Computed values

* amorphous Si3N4 with surface densities of 4.3 NH2 and 4.3 NH per nm², reaction Mo(CO)6 → MoC6O6(NH2)* (in which the surface's Si-N bond parts, with what it took from the surface in brackets) at a full inhibitor layer of 1,2,4-triazole (bound by triazole + NH2* → C2H2N3* + NH3; 3.4 per nm²), surface cell area 1.16 nm², p = 10 Pa: transition-state theory on rev-vdW-DF2//r2SCAN+rVV10 (remark: not checked against measurements; its edge-sharing tetrahedra may be unusually reactive; one patch of a glass that a learned potential made; the slab has a lower form; with estimated vibrations) log10 of the net rate per site in s⁻¹, ignoring competing reactions (150 °C) -18.1, log10 of the net rate per site in s⁻¹, ignoring competing reactions (250 °C) -14.7, log10 of the net rate per site in s⁻¹, ignoring competing reactions (350 °C) -12.7
* a-HfO2 with a surface OH coverage of 6.7 per nm², reaction [C4H9S]* + Hf(NMe2)4 → NMe2* + [C4H9S]Hf(NMe2)3 (Hf(NMe2)4 = tetrakis(dimethylamido)hafnium) at a full inhibitor layer of butanethiol (bound by BuSH + OH* → C4H9S* + H2O; 3.3 per nm²), surface cell area 1.19 nm², p = 10 Pa: transition-state theory on ωB97M-V//r2SCAN+rVV10 (remark: not checked against measurements; from a constrained structure, not a true saddle; one patch of a glass that a learned potential made; with estimated vibrations) log10 of the net rate per site in s⁻¹, ignoring competing reactions (150 °C) -7.3, log10 of the net rate per site in s⁻¹, ignoring competing reactions (250 °C) -7.4, log10 of the net rate per site in s⁻¹, ignoring competing reactions (350 °C) -7.5
* clean W(110) surface, reaction SiH3(NSi2H6) → SiH2(NSi2H6)* + H* at a full inhibitor layer of (dimethylamino)trimethylsilane (bound by SiMe3(NMe2) → SiC5H14N* + ½ H2; 2.0 per nm²), surface cell area 1.48 nm², p = 10 Pa: transition-state theory on optB88-vdW//r2SCAN+rVV10 (remark: not checked against measurements; assumes that the H is carried off; the inhibitors move aside, over an unknown barrier; with estimated vibrations) log10 of the net rate per site in s⁻¹, ignoring competing reactions (150 °C) 4.4, log10 of the net rate per site in s⁻¹, ignoring competing reactions (250 °C) 4.3, log10 of the net rate per site in s⁻¹, ignoring competing reactions (350 °C) 4.3
* methylated a-SiO2 slab modeling SiOCH, bearing 2.8 Si-CH3 groups and 1.4 OH groups per nm², reaction O-H* + MoCp2H2 → O-MoH(C5H5)2* + H2 (MoCp2H2 = bis(cyclopentadienyl)dihydridomolybdenum), surface cell area 1.45 nm², p = 10 Pa: transition-state theory on HSE06-D3(BJ)//r2SCAN+rVV10 (remark: r2SCAN+rVV10 missed its lab check on sticking probabilities; one patch of a glass that a learned potential made; the slab may have a lower form; with estimated vibrations) log10 of the net rate per site in s⁻¹, ignoring competing reactions (150 °C) -14.3, log10 of the net rate per site in s⁻¹, ignoring competing reactions (250 °C) -11.8, log10 of the net rate per site in s⁻¹, ignoring competing reactions (350 °C) -10.0, log10 of the net rate per site in s⁻¹, ignoring competing reactions (450 °C) -8.7
* clean Ru(0001) surface, reaction HfCp(NMe2)3 → C11H22HfN3* + H* (by C-H scission; HfCp(NMe2)3 = (cyclopentadienyl)tris(dimethylamido)hafnium) at a full inhibitor layer of 3-hexyne (bound by hexyne → C6H9* + ½ H2; 3.2 per nm²), less one molecule per cell,, surface cell area 1.57 nm², p = 10 Pa: transition-state theory on optB88-vdW//r2SCAN+rVV10 (remark: not checked against measurements; assumes that the H is carried off; with estimated vibrations) log10 of the net rate per site in s⁻¹, ignoring competing reactions (150 °C) -8.9, log10 of the net rate per site in s⁻¹, ignoring competing reactions (250 °C) -8.5, log10 of the net rate per site in s⁻¹, ignoring competing reactions (350 °C) -8.3
* a-Al2O3 with a surface OH coverage of 7.2 per nm², reaction O-H* + MoO2Cl2 → O-MoO2Cl* + HCl at a full inhibitor layer of aniline (bound by aniline + OH* → C6H6N* + H2O; 4.5 per nm²), surface cell area 1.11 nm², p = 10 Pa: transition-state theory on rev-vdW-DF2//r2SCAN+rVV10 (remark: not checked against measurements; an unconfirmed saddle; one patch of a glass that a learned potential made; the slab has a lower form; with estimated vibrations) log10 of the net rate per site in s⁻¹, ignoring competing reactions (250 °C) -17.4, log10 of the net rate per site in s⁻¹, ignoring competing reactions (400 °C) -13.6, log10 of the net rate per site in s⁻¹, ignoring competing reactions (550 °C) -11.1